When NbGa3 (001)/YTaO4 (001), lattice match 3 is calculated with r²SCAN+rVV10 with HSE06 band edges (remark: this method failed a lab check: a barrier's change between two metals on one substrate), the electron injection barrier is 1.27 eV and the hole injection barrier is 4.36 eV.

When single-layer GeS supported on Co (10-10) is calculated with r²SCAN+rVV10 (remark: the sheet didn't stay whole), the ideal work of separation (unrelaxed) is 2.78 J m⁻², the out-of-plane spacing between the 2D layer and the electrode is 1.61 Å, the work function Φ of the contact is 4.86 eV and the vacuum level change (sheet-covered minus bare surface) is -0.722 eV.

We ran r²SCAN+rVV10 on an Ir3Si (101)/GdAlO3 (110) junction and found that its shortest distance across the interface is 1.72 Å and its interface dipole is 1.29 eV.

When the junction between Si1−xGex (x = 0.71875) and Ge grown on Ge(001) is calculated with HSE06 with spin–orbit coupling, the conduction band offset ΔE_c (positive if lower in Si0.28125Ge0.71875) is 0.113 eV, the valence band offset ΔE_v (positive if lower in Ge) is -0.172 eV, the computed band gap E_g of Si0.28125Ge0.71875 is 0.774 eV and the computed band gap E_g of Ge is 0.716 eV.

We ran r²SCAN+rVV10 on an InSe (0001) (P6_3/mmc)/PbS (111) junction and found that its work of separation W_sep is 0.271 J m⁻², its shortest distance across the interface is 3.51 Å and its interface dipole is 0.556 eV.

We ran r²SCAN+rVV10 with HSE06 band edges on hexagonal C (0001)/RbCl (100) (remark: this method failed a lab check: a barrier's change between two metals on one substrate) and found that its electron injection barrier is 3.72 eV and its hole injection barrier is 2.57 eV.

When Rh2B [Pnma] is calculated with r²SCAN, the average volume per atom is 11.5 Å³ per atom.

We ran r²SCAN+rVV10 on a Na (100)/ThP (100) junction, lattice match 2 and found that its work of separation W_sep is 0.582 J m⁻², its shortest distance across the interface is 2.74 Å and its work function difference (Na minus ThP) is -0.163 eV.

When a Ba2PdF6 (100)/LaOF (001) junction is calculated with r²SCAN+rVV10, the work of separation W_sep is 1.31 J m⁻², the shortest distance across the interface is 2.39 Å and the interface dipole is -1.58 eV.

When rhombohedral Al2O3 (0001) covered by KYS2 (0001) is calculated with r²SCAN+rVV10 with HSE06 band edges, the valence band offset ΔE_v (positive if lower in Al2O3) is 2.55 eV and the conduction band offset ΔE_c (positive if lower in Al2O3) is -2.39 eV.

We ran r²SCAN with HSE06 band edges on ZnS (001) with an IrSi overlayer (remark: this method failed a lab check: a barrier's change between two contacts on one III–V crystal; this method failed a lab check: a barrier's change between two nitrides or other such compounds on Si or Ge) and found that its electron injection barrier is 1.50 eV and its hole injection barrier is 1.86 eV.

When Fm-3m ThP(100) on Fm-3m Rh(100) is calculated with r²SCAN+rVV10, the work of separation W_sep is 4.06 J m⁻², the shortest distance across the interface is 2.45 Å and the work function difference (ThP minus Rh) is -2.30 eV.